Ga$_{2}$TeS$_{2}$ (No. 109), bands: hse06, direction: fastest, kelvin: 300, field: 100, length: 50, height: 0.5 by ensemble Monte Carlo (on r2SCAN's valleys corrected by HSE06, with an input set by hand) (remark: with an input chosen by hand) -> μ$_{e}$ along the field (Monte Carlo) 85 cm²/(V s)
B2 cobalt aluminide (No. 221) by r2SCAN -> α$_{sol}$ (flat surface) 49 %, light transmittance τ$_{v}$ of a layer of thickness 200 nm under daylight illumination 0.00 %, LSPR quality factor −ε′/ε″ (λ = 555 nm) 0.04, R(555 nm) 50 %
Gd3Co3Ga (Cmcm) by r2SCAN+DMFT at 600 K with a fixed double counting (remark: with mostly assumed scattering) -> κ$_{e}$(600 K) from paramagnetic DMFT 16.4 W/m-K
Hf$_{6}$ON$_{2}$(0001) surface (No. 162) by r2SCAN -> γ$_{surf}$ 2.1 J/m^2
Ru2GeP (P21/m), (10-1) surface by r2SCAN -> E$_{vac}$ − E$_{F}$ 5.1 eV
Ga$_{4}$GeSb$_{2}$Se (No. 121) by r2SCAN, averaged at 300 K, over all directions -> avg. m$_{h}$* 0.36 m_0
Hf$_{3}$C$_{2}$N (No. 71), wavelength: 555, thickness: 200 by PBEsol, from the optical spectrum -> Drude plasma frequency 5.73 eV
CuAl2-type iron distannide by r2SCAN -> formation energy per atom 0.1 eV atom⁻¹
Ba$_{2}$MnZn$_{2}$As$_{2}$O$_{2}$ (No. 139) by phonons alone in PBEsol, with the spins held in order, at 300 K -> ρ$_{ph}$(300 K) 64.43 μΩ·cm
SrB$_{2}$S$_{4}$ (No. 14) by r2SCAN -> lattice thermal conductivity along the most conductive direction at 300 K (BTE, r2SCAN) 2.89 W/m-K
AgCu4Nd (No. 216) by r2SCAN -> volume per atom 15 Å³ per atom
In$_{6}$ReO$_{12}$ (No. 148) by r2SCAN with the gap of HSE06, with independent particles -> k$_{film}$(248 nm) 1.15, 248 nm refractive index (RI) of the film 2.05
Zr$_{4}$RuPd (No. 123) by r2SCAN -> formation energy per atom -0.5 eV atom⁻¹
Ca3MgO4 (Cmmm) by r2SCAN0 -> volume per atom 13 Å³ per atom
layered Li2MnO3 (C2/m) by r2SCAN+rVV10 -> magnetization M 0.0 μB/atom
Pr2AgSi3 (P6/mmm) by r2SCAN -> width of the hyperbolic energy window 0.00 eV, chroma 9, color coordinate L* 76, a* 3, color coordinate b* 9, minimum plasma frequency over polarization directions 2.53 eV
LiHgVO4 (Cmcm) by HSE06 -> calculated energy gap 3.1 eV
RbCrUO$_{6}$ (No. 14) by r2SCAN+U -> phonon mean free path at 50% cumulative lattice thermal conductivity at 300 K (BTE, r2SCAN+U) 3.5 nm, Γ$_{4ph}$/Γ$_{total}$ of heat-carrying phonons at 300 K (r2SCAN+U, BTE) 21.3 %, increase in κ$_{L}$ for isotopically pure versus natural material at 300 K in r2SCAN+U 0.3 %
Bi$_{3}$SbTe$_{6}$ (No. 11) by r2SCAN -> volume per atom 37 Å³ per atom
ZrCu$_{4}$Si$_{2}$ (No. 136) by r2SCAN -> formation energy per atom -0.4 eV atom⁻¹
Ti$_{3}$NbO$_{8}$ (No. 10) by r2SCAN -> shear modulus μ 107 GPa, Young's modulus 276 GPa
Sc5Ti3N8 (R-3m), (01-12) surface by r2SCAN -> γ$_{surf}$ 1.4 J/m^2
MnFe$_{6}$Ga$_{3}$ (No. 11) by r2SCAN -> bulk modulus K 132 GPa
Fe$_{3}$CoGa (No. 166) by r2SCAN -> volume per atom 12 Å³ per atom